Computed values

- monoclinic BaWO2F4 (space group #13): r2SCAN Ba 5p electron count per atom (filled states) 6.0, centre of gravity of the occupied Ba 5p states with respect to the top of the valence band -9.52 eV, W 5d electron count per atom (filled states) 3.0, centre of gravity of the occupied W 5d states with respect to the top of the valence band -3.75 eV, O 2p electron count per atom (filled states) 4.7, centre of gravity of the occupied O 2p states with respect to the top of the valence band -1.50 eV
- CH5NaO6P2 (space group P21/c): r2SCAN+rVV10 O 2p electron count per atom (filled states) 5.0, centre of gravity of the occupied O 2p states with respect to the top of the valence band -2.55 eV